Simulation summary

the (201̄) AsMgPSn surface [Cc, #9] was studied in r²SCAN+rVV10, where its E_surf equals 0.84 J/m².

A (112̄0)-oriented surface of In₂TeO₆ (indium tellurate) [P321, #150] was studied in r2SCAN, where its E_surf equals 1.34 J/m².

The (110) surface of Zn3BeS4 [I-42m] was studied in r²SCAN+rVV10, where its E_surf equals 0.73 J/m².

the (100) AuBe₂Ru surface [Fm3̄m, #225] was studied in r²SCAN+rVV10, where its E_surf equals 2.71 J/m².

the (100) FeO₆SbTi surface [P4₂nm, #102] was studied in r²SCAN+U, where its E_surf equals 1.19 J/m².

A (112̄1)-oriented surface of LaF₃ (lanthanum(III) fluoride) [P6₃/mmc, #194] was studied in r2SCAN, where its E_surf equals 0.78 J/m².

the (001) CoNi₂Se₄ surface [Cm, #8] was studied in r²SCAN+rVV10, where its E_surf equals 0.76 J/m².

The (110) surface of MgFe2Mo2O8Cl2 [C2/m] was studied in r2SCAN, where its E_surf equals 0.35 J/m².

Within r²SCAN+rVV10, the (13-3) surface of Hg8In [C2/m] (remark: perhaps lowered by a distortion) is found to have an E_surf of 0.47 J/m².

the (101) Ca₂IrO₅ surface [Pnma, #62] was studied in r2SCAN (remark: perhaps lowered by a distortion), where its E_surf equals 0.88 J/m².

Within r2SCAN, the (001) B₄Co₁₉Si₈ surface [C2, #5] is found to have an E_surf of 2.32 J/m².

Within r2SCAN, the (210) surface of GdNi2 [Fd-3m] is found to have an E_surf of 1.61 J/m².